{"formula": "HfCl4/HfN(100) with mixed Hf/N termination", "xc": "optB88-vdW//rev-vdW-DF2", "remark": "the same calculation in rev-vdW-DF2 missed its lab check; the program warned about an electronic state", "adsorption energy E_ads (negative = bound) [eV]": -4.52, "ΔEf (vs. Hf(s), HCl(g), H2(g)) [eV]": -10.36}
{"formula": "wurtzite Al0.75Sc0.25N alloyed with Gd at 4.17% of the cation sites", "case": "stress-free, one quasi-random Al34Sc12Gd2N48 cell", "xc": "DFT (LDA)", "remark": "the same calculation in r2SCAN+rVV10 missed its lab check", "ordinary component of the high-frequency dielectric tensor, E ⊥ c": 5.34, "out-of-plane optical dielectric constant (parallel to c)": 5.55}
{"formula": "SiO2 (amorphous, OH coverage 4.1 nm⁻²)", "case": "reaction O-H* + SiH2Me2 → O-SiHMe2* + H2 (first ligand exchange), 1.45 nm² cell", "xc": "r2SCAN+rVV10", "remark": "one patch of a glass that a learned potential made", "highest occupied orbital energy E_HOMO of the unreacted slab (vacuum level at zero) [eV]": -8.14, "pre-reaction slab LUMO (vs. vacuum) [eV]": -1.94, "change in outward dipole moment per cell from the initial surface to the transition state [e Å]": 0.08}
{"formula": "hydroxylated wurtzite ZnO(0001) (5.6 bridging OH/nm²)", "case": "gain peak (mostly the umbrella of CH3 bonded to Si) in the infrared difference spectrum (after less before, reacting groups only, field normal to the surface, 20 cm-1 line width) of the step O-H* + SiMe3(NMe2) → O-SiMe3* + HNMe2, 1.1 nm² cell", "xc": "r2SCAN+rVV10", "remark": "such values missed their lab check in r2SCAN+rVV10; the slab has an unscreened polarization field; the product may have lower forms", "ω_harm [cm-1]": 1260}
{"formula": "amorphous multicomponent oxide with In, Ga and Zn cations in a mole ratio of 1:1:4", "case": "O atom (bonded to 2 In, 1 Ga and 1 Zn at 1.82 to 2.57 Å), defect-free, quenched sample 4", "xc": "LAK on r2SCAN geometries", "remark": "such values missed their lab check; a learned potential made the glass", "NQCC C_Q for ¹⁷O [MHz]": 3.38}
{"formula": "Al", "sg": "Fm-3m", "case": "Re on Al's site", "xc": "RPBE", "remark": "the same calculation in PBEsol missed its lab check", "principal value of the isotropic elastic dipole tensor, P (positive = expansive) [eV]": -4.4}
{"formula": "the gas-phase ion-pair formation e⁻ + GaMe2(NH2) → GaMe2⁺ + NH2⁻ + e⁻", "xc": "PBE0-D3(BJ)//ωB97X-D3(BJ)", "remark": "not checked against measurements", "thermochemical reaction threshold ΔE(0 K) [eV]": 9.22}
{"formula": "methylated silica glass (SiCOH) with equal numbers of methyl groups and Si atoms (simulation cell Si22C22O33H66)", "case": "one N2 molecule, at one cell's bottleneck, centred 1.55 Å from the nearest atom of the undisturbed glass, closest contact N to H 2.46 Å", "xc": "r2SCAN on r2SCAN+rVV10 geometries", "remark": "not checked against measurements; the glass is a bond-switching model; what the saddle joins is unconfirmed; the top is approximate, as no saddle converged", "permeation activation energy EP (maximum along the most favorable pathway through the glass, measured from the free gas) [eV]": 0.45, "Ea for diffusion (highest transition state on the easiest route through the glass vs. the most stable site) [eV]": 0.46}
{"formula": "isolated neutral K–In diatomic system", "case": "lowest electronic state found", "xc": "scalar-relativistic r2SCAN", "E(HOMO) at a distance of 0.6 Å [eV]": -3.13, "E(HOMO) at a distance of 0.7 Å [eV]": -3.58, "E(HOMO) at a distance of 0.8 Å [eV]": -3.64, "E(HOMO) at a distance of 0.9 Å [eV]": -3.74, "E(HOMO) at a distance of 1 Å [eV]": -3.77, "E(HOMO) at a distance of 1.1 Å [eV]": -3.73}
{"formula": "LuOs2Si2", "sg": "I4/mmm", "case": "(111) top surface, current in that plane and perpendicular to [1-10], single crystal with fully diffuse surfaces", "xc": "r2SCAN + a Boltzmann size-effect model", "remark": "not checked against measurements; its bulk resistivity comes from a calculation that missed its lab check", "resistivity of a 5 nm wide square wire at 295 K [micro-ohm cm]": 34.7, "resistivity of a 10 nm wide square wire at 295 K [micro-ohm cm]": 25.9, "resistivity of a 20 nm wide square wire at 295 K [micro-ohm cm]": 21.6}
{"formula": "180° DW on (21-30) in wurtzite-type AgI", "case": "an IDB* with a kink every 2½ cells, whose step moves those kinks, at +3% biaxial strain across the polar axis", "xc": "r2SCAN+rVV10", "remark": "not checked against measurements; small changes of the gap are unreliable", "calculated Eg (of a single domain, on the supercell's k-mesh) [eV]": 1.82, "calculated Eg (with the walls, on the supercell's k-mesh) [eV]": 1.80, "ΔE_VBM relative to a single domain [eV]": -0.02, "conduction band edge energy referenced to the single-domain conduction band edge [eV]": -0.05}
{"formula": "monoclinic HfO2", "case": "interstitial iridium atom, charge +3, atom: Hf with 7 O at 2.03 to 2.29 Å and 1 Ir at 2.60 Å, 2.6 Å from the defect", "xc": "HSE06 ΔSCF on r2SCAN geometries", "remark": "such values missed their lab check, which had only other elements; the frozen core may make Hf's shifts 10 to 20% too large", "Hf 4f core-level shift (CLS) referenced to the ideal bulk crystal [eV]": 0.50}
{"formula": "wurtzite Al0.67Sc0.33N alloyed with Y at 16.7% of the cation sites", "case": "stress-free, one quasi-random Al24Sc16Y8N48 cell, single domain", "xc": "DFT (LDA)", "remark": "not checked against measurements", "e33 [C/m²]": 3.37, "e31 [C/m²]": -0.91, "e15 [C/m²]": -0.24, "e31,f [C/m²]": -3.95}
{"formula": "WC-type TaN", "case": "tantalum-vacancy-assisted migration of tantalum-site titanium, path: the lowest for long-range travel within one plane", "xc": "DFT (r2SCAN)", "remark": "not checked against measurements", "Em [eV]": 3.59, "migration volume (positive if pressure raises the barrier) [Å³]": 2.9, "slope of migration energy vs. tensile biaxial strain in the (001) plane [meV/%]": -164, "lower limit over orientations of the slope of hopping barrier versus tensile strain, uniaxial loading along [100] [meV/%]": -113, "largest (most positive) strain coefficient of the migration energy among orientations, under uniaxial tension along [100] [meV/%]": 51}
{"formula": "aqueous oxidation of the Si-H bond of SiH(SiH3)2-H (a cluster model of silicon) by H2O2 with H3O⁺", "case": "3 further explicit waters, etchant at 1 mol/L, its parts already together, one-step oxidation", "xc": "r2SCAN-D4/SMD//B3LYP-D4", "remark": "this method missed its lab check", "overall free-energy barrier ΔG‡ (25 °C, largest climb from the reactants or any earlier minimum) [kJ/mol]": 86.8, "common logarithm of the transition-state theory (TST) rate per bond per second with 1 molar pre-associated etchant at 25 °C": -2.4}
{"formula": "rs-GaN with 4.17 cation% Gd", "case": "stress-free, one quasi-random Ga46Gd2N48 cell", "xc": "r2SCAN+rVV10", "remark": "not checked against measurements", "a-axis lattice constant [Å]": 4.253}
{"formula": "zinc-blende GaAs", "sg": "No. 216", "case": "interstitial boron atom", "xc": "DD-RSH-CAM", "nearest-neighbour B–Ga distance, charge state +1 [Å]": 1.98, "nearest-neighbour B–Ga distance, charge state -1 [Å]": 1.99}
{"formula": "layered hexagonal GaN alloyed with Gd (8.33% of the cation sublattice), flat layers imposed", "case": "clamped to the wurtzite phase's (0001) plane at +1% biaxial strain, one quasi-random Ga44Gd4N48 cell", "xc": "r2SCAN+rVV10", "remark": "not checked against measurements", "energy difference from the wurtzite film, E − E_film(wurtzite) [meV per formula unit]": 467.6}
{"formula": "reaction Ta(CH3)Br4* + H* → TaBr4* + CH4* on Al3Ta(110)", "xc": "non-spin-polarized r2SCAN+rVV10//rev-vdW-DF2 in VASP", "remark": "the same calculation in rev-vdW-DF2 missed its lab check; these minima needn't be the lowest", "intrinsic forward barrier from the minimum immediately before the transition state [eV]": 0.701, "ETS − E(local minimum just after the TS) [eV]": 1.928}
{"formula": "amorphous In-Ga-Zn oxide (In:Ga:Zn = 1:2:1)", "case": "O atom (bonded to 2 In, 1 Ga and 1 Zn; 3.27 Å from the defect) at interstitial H (charge -1; as a hydroxyl; nearest metals Zn at 2.4 Å, Ga at 2.5 Å, Zn at 2.6 Å, Ga at 2.7 Å and Zn at 2.7 Å)", "xc": "LAK on r2SCAN geometries", "remark": "such values missed their lab check; a learned potential made the glass; it may ionize in a larger cell; metals trap two of the electrons, and in HSE06 such forms are almost never as stable as charge +1; the sign means little, as η is near 1", "NQCC C_Q for ¹⁷O [MHz]": 2.68}
{"formula": "PSG with a 1:8 P:Si atomic ratio (modeled as Si32P4O74)", "case": "one Cl2 molecule, at one cell's bottleneck, in a ring of 8 Si, 1 P and 9 O atoms, centred 2.17 Å from the nearest atom of the undisturbed glass, closest contact Cl to O 2.72 Å", "xc": "r2SCAN+rVV10", "remark": "the glass is a bond-switching model", "hop length d over the migration barrier [Å]": 1.9, "maximum displacement of any glass atom between the initial and final states of the hop [Å]": 1.1, "saddle-point energy of that single hop relative to its higher-energy endpoint (lower-precision settings) [eV]": 0.25, "ETS − E(deeper site) for that single hop at coarser settings [eV]": 0.46}
{"formula": "the asymmetric 26.5° grain boundary (7 -12 4)/(-13 -6 2) (Σ19) in CsCl-type NiAl", "xc": "DFT (r2SCAN)", "r_max of the interstitial voids (to the nearest nucleus) [Å]": 2.19}
{"formula": "near-interface O dangling bond back-bonded to two Al for amorphous Al2O3 on monolayer MoS2", "case": "1.7 Å into the amorphous Al2O3 from interface 1, Fermi level at the VBM of monolayer MoS2, against H2 molecules", "xc": "HISS", "remark": "one site in one model; not checked against measurements", "defect formation energy from the H-passivated site, charge state 0 [eV]": 3.31, "defect formation energy from the H-passivated site, charge state -1 [eV]": 3.59}
{"formula": "the reaction Ru(chd)* → Ru* + chd* on Al-terminated RuAl(100) precovered with 9.3 Al per nm²", "case": "1.07 nm² cell, chd: 1,3-cyclohexadiene", "xc": "harmonic transition-state theory on optB88-vdW//rev-vdW-DF2", "remark": "the same calculation in rev-vdW-DF2 missed its lab check on clean surfaces' barriers; only an estimate, as no saddle converged", "log10 of the forward rate constant in s⁻¹ at 200 °C": -5.4, "log10 of the forward rate constant in s⁻¹ at 300 °C": -2.0, "log10 of the forward rate constant in s⁻¹ at 400 °C": 0.3, "log10 of the backward rate constant in site⁻¹ s⁻¹ at 300 °C and unit coverages": 4.2}